First-principles data

According to r2SCAN meta-GGA, a free-standing 0.22 nm thick (0001) film of NbSi2 (P6222) (1 atomic layer, 300 K, current along [10-10]) (remark: not checked against measurements; magnetic here, unlike the bulk, perhaps spuriously; another spin state competes) has a ballistic conductance per unit width of 4.65 G₀/nm, a ballistic conductance per unit area of 1.64 ×10¹⁵ S/m², a ballistic conductance per area normalized to the bulk value of 4.76, a σ/σ_bulk in the constant relaxation time approximation with τ = τ_bulk of 7.58 and a relative contribution of the majority spin channel to the total ballistic conductance of 37 %. According to r2SCAN with half a core hole, an O atom (neighbours Ga at 1.85 Å (which has 5 O), In at 2.08 Å (6 O), In at 2.13 Å (6 O)) in amorphous In-Ga-Zn oxide (In:Ga:Zn = 2:1:1) (defect-free, quenched sample 2, 1 eV broadening, energy scale calibrated to ZnO's measured peak) (remark: such values missed their lab check; a learned potential made the glass) has a leading-edge position of the O K-edge XAS at σ_abs = 0.25 Mb of 532.04 eV, an intensity-weighted mean energy of the O K-edge absorption (528–548 eV) of 539.27 eV, an O K-edge XAS peak position (1st of 4 peaks) of 533.6 eV, an energy of the 2nd of 4 maxima in the oxygen K-edge X-ray absorption spectrum of 536.5 eV, an O K-edge absorption peak energy (3rd of 4 peaks) of 538.7 eV and a X-ray absorption peak energy Ep (O K edge, 4th of 4 peaks) of 540.8 eV. According to r2SCAN+rVV10, the etch step (*Si)2(*SiCl)GeCl + Cl(g) → Ge-Cl-Si, with the radical bridging the two atoms whose bond has parted (Cl• breaking the Ge-Si dimer bond, from the Ge side) on Si0.5Ge0.5(100)-2×1 capped with one Cl per dimer atom (one Ge at the site coordinated before the step to Cl at 2.16 Å and Si at 2.40, 2.41 and 2.46 Å, 1.22 nm² simulation cell) (remark: not checked against measurements; its electronic state is in doubt; one random arrangement of the alloy; other bonds change too; without the halogen atom's spin-orbit coupling) has an energy change from the separated reactants to the product of -1.52 eV. At the r2SCAN+rVV10 level, Al0.67Sc0.33N, layered hexagonal, buckling suppressed by constraint, Ga dopant on 16.7% of cation sites (epitaxial constraint: wurtzite-phase (0001), biaxial strain 0%, single quasirandom configuration, Al24Sc16Ga8N48) shows an average effective coordination number of N of 3.5 and a mean bond length around N of 1.908 Å. According to DFT (PBEsol), In-doped wurtzite AlN with In on 8.33% of cation sites ((0001) film, -2% biaxial strain, Al44In4N48 SQS cell, homogeneous polarization switching via the h-BN-like structure) (remark: not checked against measurements) has an energy barrier to polarisation reversal, ΔEb of 602.1 meV per formula unit, an E_reversed − E_initial (dopants fixed in place) of 0.0 meV per formula unit and a Psp (half the switching charge along c) of 141.5 μC/cm². At the r2SCAN+rVV10//rev-vdW-DF2 level, the reaction Co(cyclo[CCHCHCHCH])* → Co* + cyclo[CCHCHCHCH]* on Co/Si-terminated CoSi(100) precovered with 15.4 Si per nm² (slab area 1.17 × 10⁻¹⁴ cm² per cell) (remark: this method puts whole depositions too far uphill; the surface itself rearranges; the layer rearranges into a higher form than its reference, and a lower one may exist; the slab's lower magnetic state isn't used) shows a reaction energy for separately adsorbed reactants and products of -0.51 eV. At the CCSD(T)//ωB97X-D3(BJ) level, the gas-phase ligand-exchange reaction RhH(CO)4 + AlCl3 → RhCl(CO)4 + AlHCl2 (remark: not checked against measurements) shows a reaction enthalpy ΔHr (298 K) of 145.0 kJ/mol. According to ωB97M-V//PBE0-D3(BJ), the gas-phase reaction YCp2(NMe2) → YCp2 + NMe2 (remark: not checked against measurements) has a bond dissociation enthalpy (BDE) at 298 K of 359.0 kJ/mol, a ΔG_rxn at 298 K and 1 bar of 299 kJ/mol, a ΔG_rxn at 500 K and 1 bar of 258 kJ/mol and a ΔG_rxn at 700 K and 1 bar of 217 kJ/mol. According to r2SCAN+rVV10, the reaction [C6H4N3]* + HfCp(NMe2)3 → NMe2* + [C6H4N3]Hf(C5H5)(NMe2)2 (HfCp(NMe2)3 = (cyclopentadienyl)tris(dimethylamido)hafnium) at a full inhibitor layer of benzotriazole (bound by benzotriazole + OH* → C6H4N3* + H2O; 2.1 per nm²), less one molecule per cell, on a-SiO2 (4.1 OH/nm²) (1.45 nm² of surface per supercell) (remark: an unconfirmed saddle; one patch of a glass that a learned potential made; the reference layer relaxed to a lower form; the slab has a lower form) has a transition-state Bader charge of the reacting Si atom of 3.28 e and a transition-state Bader charge of the reacting Hf atom of 2.39 e. According to transition-state theory on HSE06-D3(BJ)//r2SCAN+rVV10, the reaction N-H* + HfCp(NMe2)3 → N-Hf(C5H5)(NMe2)2* + HNMe2 (HfCp(NMe2)3 = (cyclopentadienyl)tris(dimethylamido)hafnium) at a full inhibitor layer of benzenethiol (bound by PhSH + NH2* → C6H5S* + NH3; 3.4 per nm²) on non-crystalline Si3N4 with 4.3 surface NH2 and 4.3 surface NH per square nanometer (1.16 nm² supercell, gas pressure 10 Pa) (remark: not checked against measurements; from a constrained structure, not a true saddle; its edge-sharing tetrahedra may be unusually reactive; one patch of a glass that a learned potential made; the slab has a lower form; with estimated vibrations) has a log10 k_fwd (k_fwd in s⁻¹, adsorbed reactant) at 250 °C of -58.0. At the DFT (PBEsol) level, Al on Ru's site in a stack of amorphous HfO2 between Ru(0001) electrodes (outermost electrode layer at interface 1, site coordinated by 1 Hf + 9 Ru, 10.5×10¹³ cm⁻²) (remark: one site in one model; not checked against measurements) shows a ΔHf at the electrode Fermi level vs. fcc Al and hcp Ru of -1.16 eV. According to r2SCAN meta-GGA, an O atom (bonded to 2 In, 1 Ga and 1 Zn at 1.84 to 2.34 Å) in non-crystalline InGaZnO4 formed by cooling at 3 kelvin per picosecond (non-defective cell, melt-quench realization 4) (remark: such values missed their lab check; a learned potential made the glass; the sign means little, as η is near 1) has a ¹⁷O QCC (C_Q) of -2.27 MHz and a quadrupolar asymmetry of 0.93. According to rev-vdW-DF2 on r2SCAN+rVV10 geometries, one Ir atom on free-standing monolayer 1H-WSe2 with O in place of one Se of the upper face (remark: the same calculation in r2SCAN+rVV10 missed its lab check) has a −ΔE_ads at the most stable site, relative to the free atom of 3.23 eV and a lowest-energy-site energy with respect to an adatom on the pristine monolayer of -0.40 eV. At the ωB97M-V/SMD//B3LYP-D4 level, the aqueous cleavage of the B-O bond of [B(OH)F2-OSiH3]⁻ (a cluster model of borosilicate glass) by F⁻ (dissociative route in 1 M etchant with 3 extra explicit solvent waters) (remark: this method missed its lab check; continuum solvation is poor at so high a charge) shows an electronic energy change on forming the reactant complex from the isolated reactants of -40.0 kJ/mol, an electronic energy of the intermediate relative to the separated reactants (with the bond broken and nothing in its place) of 67.7 kJ/mol and an electronic energy ΔE of the product complex referenced to the free reactants of -23.5 kJ/mol. According to r2SCAN-D4//ωB97X-D3(BJ), the gas-phase dissociation In(O)H → InO + H (remark: not checked against measurements) has an energy required to break the bond at T = 0 K of 2.53 eV. At the harmonic transition-state theory on optB88-vdW//rev-vdW-DF2 level, formation of cyclo[CCH(O)CH2CH2CCHCH2CH2]* and H* from cyclo[CCH2CH2CH(O)CHCH2CH2CH]* on the Rh(211) facet (remark: the same calculation in rev-vdW-DF2 missed its lab check on barriers) shows a log10 of the rate constant of the forward reaction in s⁻¹ at 200 °C of 10.8, a log10 of the rate constant of the forward reaction in s⁻¹ at 300 °C of 11.3, a log10 of the rate constant of the forward reaction in s⁻¹ at 400 °C of 11.6 and a log10 of the reverse rate constant in s⁻¹ at 300 °C, per site at unit coverages of 8.7.